{"formula": "P3-type NaVS2(10-11) surface", "case": "terminated by S over Na and V", "xc": "DFT-r2SCAN", "workfunction [eV]": 3.88}
{"formula": "Ba6ZnAl", "sg": "I4/mmm", "case": "(103) surface, ending in 3 Ba over Al", "xc": "DFT-r2SCAN", "workfunction [eV]": 2.20}
{"formula": "Y3Ge7(010) surface", "sg": "#65", "case": "terminated by 2 Ge over YGe", "xc": "DFT-r2SCAN", "workfunction [eV]": 4.65}
{"formula": "Sr2Mg17(10-11) surface", "sg": "#194", "case": "terminated by Sr over 2 Mg", "xc": "DFT-r2SCAN", "workfunction [eV]": 3.27}
{"formula": "VIrGe(100) surface", "sg": "#216", "case": "terminated by Ir over VGe", "xc": "DFT-r2SCAN", "workfunction [eV]": 4.44}
{"formula": "Nb2CrB2(201) surface", "sg": "#127", "case": "terminated by B over Nb", "xc": "DFT-r2SCAN", "workfunction [eV]": 4.35}
{"formula": "HoAu", "sg": "Pm-3m", "case": "(111) surface, ending in Ho over Au", "xc": "DFT-r2SCAN", "workfunction [eV]": 2.61}
{"formula": "Lu2BiO2(001) surface", "sg": "#139", "case": "terminated by a half layer of Bi over Lu", "xc": "DFT-r2SCAN", "workfunction [eV]": 5.33}
{"formula": "MgCu2-type BaRh2(111) surface", "case": "terminated by Rh over Ba", "xc": "DFT-r2SCAN", "workfunction [eV]": 2.48}
{"formula": "Zn2GaCr3Te8(10-11) surface", "sg": "#166", "case": "terminated by Cr over Zn", "xc": "r2SCAN+rVV10", "workfunction [eV]": 3.86}
{"formula": "CaHf2Rh3(101) surface", "sg": "#123", "case": "terminated by Hf over Rh", "xc": "DFT-r2SCAN", "workfunction [eV]": 3.42}
{"formula": "Ba3AlO", "sg": "Pm-3m", "case": "(100) surface, ending in Ba2O over BaAl", "xc": "r2SCAN+rVV10", "workfunction [eV]": 2.52}